Simulation summary

Formula  System  Method  Remark  Result
In-Ga-Zn oxide (amorphous, 3:1:1 metal atomic ratio)  In atom (bonded to 6 O; 3.94 Å from the defect) at an O vacancy with one H 4.0 Å away (charge -1; as H on metal; the missing O was bonded to 2 In and 2 Zn; the metals nearest to the vacant site are Ga at 1.6 Å, In at 1.6 Å, Zn at 2.1 Å, Ga at 3.2 Å and Zn at 3.4 Å)  LAK on r2SCAN geometries  such values missed their lab check, which had only other elements; a learned potential made the glass; it may ionize in a larger cell; metals trap two of the electrons, and in HSE06 such forms are almost never as stable as charge +1  ¹¹⁵In NQCC (C_Q) -123 MHz
non-crystalline In-Ga oxide of metal composition In:Ga = 1:2  In atom (bonded to 5 O; 3.94 Å from the defect) at interstitial H (charge +1; as a hydroxyl; nearest metals Ga at 2.3 Å, Ga at 2.4 Å, In at 2.8 Å, Ga at 3.0 Å and Ga at 3.0 Å)  HSE06 on r2SCAN geometries  such values missed their lab check, which had only other elements; a learned potential made the glass; the sign means little, as η is near 1  ¹¹⁵In NQCC (C_Q) -279 MHz
amorphous In-Ga-Zn oxide (In:Ga:Zn = 5:1:3)  In atom (bonded to 5 O; to 6 O without the defect; 2.74 Å from the defect) at interstitial H (charge +1; as a hydroxyl; nearest metals In at 2.5 Å, In at 2.6 Å, Zn at 2.6 Å, In at 2.7 Å and Zn at 2.7 Å)  r²SCAN  such values missed their lab check, which had only other elements; a learned potential made the glass  ¹¹⁵In NQCC (C_Q) 289 MHz; η (EFG) 0.56
amorphous In-Ga oxide (In:Ga = 2:1)  In atom (bonded to 7 O at 2.06 to 2.52 Å), defect-free, quenched sample 7  LAK on r2SCAN geometries  such values missed their lab check, which had only other elements; a learned potential made the glass  ¹¹⁵In NQCC (C_Q) -165 MHz
amorphous In-Ga-Zn oxide (In:Ga:Zn = 2:1:3)  In atom (bonded to 6 O; 3.93 Å from the defect) at an O vacancy holding one H (charge +1; as H on metal; the missing O was bonded to 1 Ga and 3 Zn; nearest metals Zn at 1.8 Å, Zn at 2.0 Å, Zn at 2.3 Å, Ga at 2.9 Å and Zn at 3.4 Å)  r²SCAN  such values missed their lab check, which had only other elements; a learned potential made the glass  ¹¹⁵In NQCC (C_Q) -358 MHz; η (EFG) 0.68
amorphous InGaZnO4 (cooled at 3 K/ps)  In atom (bonded to 5 O; 3.72 Å from the defect) at an O vacancy (charge 0; the missing O was bonded to 1 In, 1 Ga and 1 Zn; nearest metals Zn at 1.5 Å, In at 1.6 Å, Ga at 2.6 Å, Ga at 3.3 Å and In at 3.7 Å)  HSE06 on r2SCAN geometries  such values missed their lab check, which had only other elements; a learned potential made the glass  ¹¹⁵In NQCC (C_Q) 102 MHz
non-crystalline In-Zn oxide of metal composition In:Zn = 1:2  In atom (bonded to 5 O; 3.19 Å from the defect) at interstitial H (charge -1; as a hydroxyl; nearest metals Zn at 2.5 Å, Zn at 2.7 Å, In at 2.8 Å, Zn at 2.8 Å and In at 3.1 Å)  LAK on r2SCAN geometries  such values missed their lab check, which had only other elements; a learned potential made the glass; it may ionize in a larger cell; metals trap two of the electrons, and in HSE06 such forms are almost never as stable as charge +1; includes a lasting rearrangement of the glass  ¹¹⁵In NQCC (C_Q) 180 MHz
amorphous In-Ga-Zn oxide (In:Ga:Zn = 4:1:1)  In atom (bonded to 5 O; to 6 O without the defect; 2.27 Å from the defect) at an O vacancy (charge 0; the missing O was bonded to 4 In; nearest metals In at 1.9 Å, In at 2.2 Å, In at 2.3 Å, In at 2.7 Å and In at 3.9 Å)  LAK on r2SCAN geometries  such values missed their lab check, which had only other elements; a learned potential made the glass  ¹¹⁵In NQCC (C_Q) 328 MHz
non-crystalline In-Zn oxide of metal composition In:Zn = 1:1  In atom (bonded to 4 O; 3.82 Å from the defect) at an O vacancy holding one H (charge +1; as H on metal; the missing O was bonded to 3 In and 1 Zn; nearest metals Zn at 1.8 Å, In at 2.2 Å, In at 2.3 Å, In at 2.8 Å and In at 2.9 Å)  HSE06 on r2SCAN geometries  such values missed their lab check, which had only other elements; a learned potential made the glass  ¹¹⁵In NQCC (C_Q) 290 MHz
non-crystalline In-Ga oxide of metal composition In:Ga = 3:1  In atom (bonded to 5 O; to 6 O without the defect; 2.58 Å from the defect) at an O vacancy holding one H (charge +1; as H on metal; the missing O was bonded to 3 In and 1 Ga; nearest metals In at 2.0 Å, In at 2.4 Å, Ga at 2.5 Å, In at 2.6 Å and In at 2.8 Å)  LAK on r2SCAN geometries  such values missed their lab check, which had only other elements; a learned potential made the glass; includes a lasting rearrangement of the glass; the sign means little, as η is near 1  ¹¹⁵In NQCC (C_Q) -254 MHz
amorphous In-Ga-Zn oxide (In:Ga:Zn = 5:1:6)  In atom (bonded to 4 O; 3.92 Å from the defect) at an O vacancy with one H 2.7 Å away (charge -1; as H on metal; the missing O was bonded to 1 In, 1 Ga and 1 Zn; the metals nearest to the vacant site are Ga at 1.6 Å, Zn at 1.7 Å, In at 2.3 Å, Zn at 3.2 Å and Zn at 3.7 Å)  HSE06 on r2SCAN geometries  such values missed their lab check, which had only other elements; a learned potential made the glass; it may ionize in a larger cell; metals trap two of the electrons, and in HSE06 such forms are almost never as stable as charge +1; the sign means little, as η is near 1  ¹¹⁵In NQCC (C_Q) 275 MHz
amorphous In-Ga-Zn oxide (In:Ga:Zn = 10:1:1)  In atom (bonded to 6 O; 3.36 Å from the defect) at an O vacancy holding one H (charge -1; as H on metal; the missing O was bonded to 4 In; nearest metals In at 2.0 Å, In at 2.0 Å, In at 2.5 Å, In at 2.5 Å and Zn at 3.4 Å)  r²SCAN  such values missed their lab check, which had only other elements; a learned potential made the glass; it may ionize in a larger cell; metals trap two of the electrons, and in HSE06 such forms are almost never as stable as charge +1  ¹¹⁵In NQCC (C_Q) -181 MHz; η (EFG) 0.80
In-Ga-Zn oxide (amorphous, 3:2:1 metal atomic ratio)  In atom (bonded to 6 O; 3.88 Å from the defect) at an O vacancy (charge +2; the missing O was bonded to 1 In and 2 Ga; nearest metals In at 2.3 Å, Ga at 2.3 Å, Ga at 2.4 Å, In at 2.9 Å and In at 3.4 Å)  HSE06 on r2SCAN geometries  such values missed their lab check, which had only other elements; a learned potential made the glass; includes a lasting rearrangement of the glass  ¹¹⁵In NQCC (C_Q) 187 MHz
amorphous In2O3 (a-In2O3)  In atom (bonded to 6 O; 3.12 Å from the defect) at interstitial H (charge -1; as H on metal; nearest metals In at 1.9 Å, In at 2.7 Å, In at 2.9 Å, In at 3.1 Å and In at 3.2 Å)  HSE06 on r2SCAN geometries  such values missed their lab check, which had only other elements; a learned potential made the glass; usually not the lowest form at this charge  ¹¹⁵In NQCC (C_Q) -259 MHz
In-Ga-Zn oxide (amorphous, 1:3:2 metal atomic ratio)  In atom (bonded to 5 O; 3.95 Å from the defect) at an O vacancy (charge 0; the missing O was bonded to 2 Ga and 1 Zn; nearest metals Ga at 1.5 Å, Ga at 1.5 Å, Zn at 2.0 Å, Ga at 2.9 Å and Zn at 3.5 Å)  r²SCAN  such values missed their lab check, which had only other elements; a learned potential made the glass  ¹¹⁵In NQCC (C_Q) 271 MHz; η (EFG) 0.45
non-crystalline In-Zn oxide of metal composition In:Zn = 5:1  In atom (bonded to 6 O at 2.10 to 2.49 Å), quenched sample no. 3, free of defects  LAK on r2SCAN geometries  such values missed their lab check, which had only other elements; a learned potential made the glass  ¹¹⁵In NQCC (C_Q) 319 MHz
non-crystalline In-Zn oxide of metal composition In:Zn = 2:1  In atom (bonded to 6 O; to 5 O without the defect; 2.85 Å from the defect) at interstitial H (charge +1; as a hydroxyl; nearest metals In at 2.6 Å, In at 2.6 Å, In at 2.9 Å, In at 3.4 Å and In at 3.5 Å)  r²SCAN  such values missed their lab check, which had only other elements; a learned potential made the glass  ¹¹⁵In NQCC (C_Q) -264 MHz; η (EFG) 0.65
amorphous In-Ga-Zn oxide (In:Ga:Zn = 1:4:1)  In atom (bonded to 6 O; 3.44 Å from the defect) at an O vacancy holding one H (charge -1; as H on metal; the missing O was bonded to 3 Ga; nearest metals Ga at 1.7 Å, Ga at 1.7 Å, Ga at 1.7 Å, Ga at 3.5 Å and Ga at 3.7 Å)  r²SCAN  such values missed their lab check, which had only other elements; a learned potential made the glass; metals trap two of the electrons, and in HSE06 such forms are almost never as stable as charge +1  ¹¹⁵In NQCC (C_Q) 199 MHz; η (EFG) 0.62
non-crystalline In-Ga oxide of metal composition In:Ga = 1:1  In atom (bonded to 6 O; 3.97 Å from the defect) at an O vacancy with one H 3.7 Å away (charge -1; as H on metal; the missing O was bonded to 1 In and 2 Ga; the metals nearest to the vacant site are In at 1.5 Å, In at 2.0 Å, In at 2.4 Å, In at 3.3 Å and Ga at 3.3 Å)  HSE06 on r2SCAN geometries  such values missed their lab check, which had only other elements; a learned potential made the glass; it may ionize in a larger cell; metals trap two of the electrons, and in HSE06 such forms are almost never as stable as charge +1  ¹¹⁵In NQCC (C_Q) 223 MHz
amorphous In-Ga-Zn oxide (In:Ga:Zn = 1:2:1)  In atom (bonded to 6 O at 2.08 to 2.34 Å), defect-free, quenched sample 6  r2SCAN with semicore states  such values missed their lab check, which had only other elements; a learned potential made the glass  ¹¹⁵In NQCC (C_Q) 223 MHz
In-Ga-Zn oxide (amorphous, 2:3:1 metal atomic ratio)  In atom (bonded to 6 O; 3.27 Å from the defect) at an O vacancy with one H 2.0 Å away (charge -1; as H on metal; the missing O was bonded to 1 In and 2 Ga; the metals nearest to the vacant site are In at 1.5 Å, Ga at 2.0 Å, Ga at 2.6 Å, Zn at 3.3 Å and Ga at 3.4 Å)  r²SCAN  such values missed their lab check, which had only other elements; a learned potential made the glass; it may ionize in a larger cell; metals trap two of the electrons, and in HSE06 such forms are almost never as stable as charge +1  ¹¹⁵In NQCC (C_Q) -203 MHz; η (EFG) 0.18
non-crystalline In-Ga oxide of metal composition In:Ga = 1:5  In atom (bonded to 5 O; to 6 O without the defect; 2.55 Å from the defect) at an O vacancy holding two H (charge +2; as one H on metal and a hydroxyl; the missing O was bonded to 1 In and 2 Ga; nearest metals Ga at 1.8 Å, Ga at 1.9 Å, In at 2.5 Å, Ga at 3.2 Å and Ga at 3.6 Å)  r²SCAN  such values missed their lab check, which had only other elements; a learned potential made the glass; the sign means little, as η is near 1  ¹¹⁵In NQCC (C_Q) 310 MHz; η (EFG) 0.92
In-Ga-Zn oxide (amorphous, 2:1:2 metal atomic ratio)  In atom (bonded to 5 O at 2.04 to 2.12 Å), quenched sample no. 6, free of defects  r2SCAN with semicore states  such values missed their lab check, which had only other elements; a learned potential made the glass  ¹¹⁵In NQCC (C_Q) 250 MHz
non-crystalline In-Zn oxide of metal composition In:Zn = 1:5  In atom (bonded to 5 O; 3.58 Å from the defect) at an O vacancy (charge +2; the missing O was bonded to 4 Zn; nearest metals Zn at 1.9 Å, Zn at 2.2 Å, Zn at 2.5 Å, Zn at 2.5 Å and Zn at 3.3 Å)  LAK on r2SCAN geometries  such values missed their lab check, which had only other elements; a learned potential made the glass  ¹¹⁵In NQCC (C_Q) -166 MHz